vdW-DF-cx predicts that a (110)-oriented film of InCuRhZr (~9 Å thick) has an electron work function of 4.10 eV.
rVV10 predicts that an As-for-Se substitution (site 2 of 4) in WTa2Se4Te2 (P3m1, #156) (1/16 substitution) (remark: doubtful: the cell's symmetry or starting geometry may have kept it from a lower structure) has a density of electronic states g(E) within roughly 0.4 eV on either side of the Fermi level of 0.611 states/eV per atom.
PBEsol+DMFT predicts that As substituting for Si in Fe2GaSi (P4/mmm) (1 in 8) has a largest long-lived d-shell local moment in the paramagnetic state of 0.231 μ_B and a max. d-shell μ_inst of 1.646 μ_B.
LAK predicts that neutral Cu in an interstitial position in In2MgSe4 (P-42m, #111) (28-atom cell, μi = μi(pure element)) (remark: doubtful: it includes the strain energy of another functional's geometry) has a defect formation energy of 1.10 eV.
MACE-MPA-0 (machine-learned potential) predicts that the (1 0 0) face of Ni2Hf2Mg (P4/mbm, #127) (t_film = 3.6 Å) has an E_surf of 1.72 J/m^2.
vdW-DF-C09 gives AlLaO (P4/nmm, #129) a density of electronic states g(E) within roughly 0.4 eV on either side of the Fermi level of 0.462 states/eV per atom.
DFT (r2SCAN) predicts that the (11-20) face of AlInTe2 (R3m, #160) (t_film = 4.1 Å) has a conduction band minimum below the vacuum level of 4.54 eV.
DFT (r2SCAN) gives InCuCoSb (Pmn21, #31) a density of electronic states g(E) within roughly 0.4 eV on either side of the Fermi level of 0.489 states/eV per atom, a Voigt–Reuss–Hill shear modulus of 47.92 GPa, a Hill Young's modulus EH of 126.0 GPa, a VRH Poisson's ratio of 0.314, an aggregate compressional wave velocity VP of 4.441 km s⁻¹ and a transverse wave speed cT in a polycrystalline solid of 2.311 km s⁻¹.
vdW-DF3-opt1 gives Al7Ag4 (C2/m, #12) a density of electronic states g(E) within roughly 0.4 eV on either side of the Fermi level of 0.316 states/eV per atom.
DFT (r2SCAN) gives neutral H in an interstitial position in VInCaF6 (P312, #149) (27-atom supercell) a M_tot per cell of 7 μ_B and a largest local spin magnetic moment μ_spin of 2.194 μ_B.
SevenNet-0+D3(BJ) (machine-learned potential) gives a neutral Se self-interstitial in Sn2SSe2Te (C2/m, #12) (24-atom cell, μi = μi(pure element)) a defect formation energy of 0.33 eV.
DD-r²SCANH predicts that a Pt-for-Cr substitution in AlGa2CrO6 (R3, #146) (1/4 substitution) has a M_tot per cell of 10 μ_B and a largest local spin magnetic moment μ_spin of 2.619 μ_B.